formula	system	theory	remark	result
clean copper (111) surface	reaction HfCl4 → HfCl3* + Cl* at a full inhibitor layer of CF3C2H4SH (bound by CF3C2H4SH → C3H4SF3* + ½ H2; 6.1 per nm²), less one molecule per cell,, surface cell area 1.48 nm²	rev-vdW-DF2//r2SCAN+rVV10	not checked against measurements; the inhibitors move aside, over an unknown barrier; the reference layer relaxed to a lower form	E(adsorbed products) − E(separated reactants) 1.22 eV
clean ruthenium (0001) surface	dimethylbis(methylcyclopentadienyl)hafnium adsorbed on a full inhibitor layer of aniline (bound by aniline → C6H6N* + ½ H2; 1.9 per nm²), less one molecule per cell,, surface cell area 1.57 nm²	rev-vdW-DF2//r2SCAN+rVV10	not checked against measurements	molecular adsorption energy (negative if bound) -1.72 eV
clean TiN(100) surface	reaction Mo(CO)6 → Mo(CO)5* + CO* at a full inhibitor layer of butyltrihydroxysilane (bound by Si(nBu)(OH)3 → SiC4H11O3* + ½ H2; 5.6 per nm²), less one molecule per cell,, surface cell area 1.78 nm²	optB88-vdW//r2SCAN+rVV10	not checked against measurements; a surface atom is drawn up, over an unknown barrier; from a constrained structure, not a true saddle; its electronic state is in doubt	ETS − E(separated reactants) 5.61 eV; activation barrier relative to the adsorbed state 6.42 eV; ΔETS = ETS(with inhibitor) − ETS(without inhibitor), best site on each surface 6.43 eV
clean tungsten (110) surface	reaction PC4H11O3* → PC4H10O2* + HO* at a full inhibitor layer of butylphosphonic acid (bound by BuPO3H2 → PC4H10O3* + ½ H2; 5.4 per nm²), surface cell area 1.48 nm²	transition-state theory on optB88-vdW//r2SCAN+rVV10	r2SCAN+rVV10 missed its lab check on layers' densities and losses; an unconfirmed saddle; faster ways of decomposing weren't searched; other bonds change too; the initial surface has a lower form; the product can fall back, so it assumes a further step that takes 1 s; the products may lie far above their lowest places; with estimated vibrations	log10(net TOF / s⁻¹) at 150 °C, without competing reactions 0.4; log10(net TOF / s⁻¹) at 250 °C, without competing reactions 0.3; log10(net TOF / s⁻¹) at 350 °C, without competing reactions 0.2; log10(net TOF / s⁻¹) at 450 °C, without competing reactions 0.2
non-crystalline SiO2 with 4.1 surface OH groups per square nanometer	tris(tert-butoxy)(hydroxy)silane adsorbed on a full inhibitor layer of (dimethylamino)trimethylsilane (bound by SiMe3(NMe2) + H* → SiC3H9* + C2H7N; 2.8 per nm²), less one molecule per cell,, at a gas pressure of 10 Pa, in a 1.45 nm² simulation cell	transition-state theory on r2SCAN+rVV10	not checked against measurements; one patch of a glass that a learned potential made; the slab has a lower form; with estimated vibrations	log10 of the equilibrium site occupancy (fraction of sites) by the intact molecule at 250 °C, neglecting reactions -7.6
bare cubic-phase TaN(100) with a distortion	reaction Hf(NMe2)4 → Hf(NMe2)3* + NMe2* (Hf(NMe2)4 = tetrakis(dimethylamido)hafnium) at a full inhibitor layer of (dimethylamino)trimethylsilane (bound by SiMe3(NMe2) → SiC5H14N* + ½ H2; 1.9 per nm²), surface cell area 1.54 nm²	optB88-vdW//r2SCAN+rVV10	not checked against measurements; its electronic state is in doubt; the ideal slab's distortion is peculiar to this cell	E(adsorbed products) − E(separated reactants) -0.68 eV
w-CoO(0001) with a bridging OH density of 5.7 × 10¹⁴ cm⁻² (Co native oxide model)	reaction MoCl5 → MoCl4* + Cl* at a full inhibitor layer of butylphosphonic acid (bound by BuPO3H2 → PC4H10O3* + H*; 2.8 per nm²), less one molecule per cell,, at a gas pressure of 10 Pa, in a 1.40 nm² simulation cell	transition-state theory on r2SCAN+rVV10	not checked against measurements; a surface atom is drawn up, over an unknown barrier; from a constrained structure, not a true saddle; in the adsorbed product the ligand only bridges to the surface; its electronic state is in doubt; with estimated vibrations	log10 of the reverse rate constant in s⁻¹ at 400 °C 9.7
amorphous HfO2 with 6.7 OH per nm²	bis(cyclopentadienyl)dihydridomolybdenum adsorbed, 1.19 nm² cell, gas at 10 Pa	transition-state theory on rev-vdW-DF2//r2SCAN+rVV10	not checked against measurements; one patch of a glass that a learned potential made	log10 of the equilibrium site occupancy (fraction of sites) by the intact molecule at 250 °C, neglecting reactions -3.8
amorphous MoO3 with 4.1 OH/nm² (model of the native oxide on Mo)	reaction O-[C5H5N]* + MoO2Cl2 → O-MoOCl2(O[C5H5N])* at a full inhibitor layer of pyridine (bound by pyridine → C5H4N* + H*; 2.0 per nm²), less one molecule per cell,, surface cell area 1.46 nm²	r2SCAN+rVV10	not checked against measurements; a lower path may exist; a structure isn't fully relaxed; from a constrained structure, not a true saddle; its electronic state is in doubt; one patch of a glass that a learned potential made	ETS − E(separated reactants) 1.03 eV; activation barrier relative to the adsorbed state 2.21 eV
ZnO(0001) (wurtzite, hydroxylated, bridging OH 5.6/nm²)	reaction SiMe3(NMe2) → SiMe3* + NMe2* (SiMe3(NMe2) = (dimethylamino)trimethylsilane), surface cell area 1.08 nm²	HSE06-D3(BJ)//r2SCAN+rVV10	r2SCAN+rVV10 missed its lab check on barriers; a lower path may exist; an unconfirmed saddle; includes a rearrangement of the surface; the polar slab has an unscreened field; the saddle may be that of another motion	activation barrier relative to the adsorbed state 0.64 eV
a-Si3N4 slab terminated by NH2 (4.3 nm⁻²) and NH (4.3 nm⁻²)	reaction [C2H4S2]H* + Ru(EtCp)2 → [C2H4S2]Ru(EtCp)* + EtCpH (Ru(EtCp)2 = bis(ethylcyclopentadienyl)ruthenium) at a full inhibitor layer of 1,2-ethanedithiol (bound by ethanedithiol + NH2* → C2H5S2* + NH3; 3.4 per nm²), surface cell area 1.16 nm²	ωB97M-V//r2SCAN+rVV10	not checked against measurements; its edge-sharing tetrahedra may be unusually reactive; one patch of a glass that a learned potential made; the reference layer relaxed to a lower form; the slab has a lower form	ETS − E(separated reactants) 1.30 eV; E(adsorbed products) − E(separated reactants) 0.02 eV; reaction energy from the separated reactants to the separated products 0.64 eV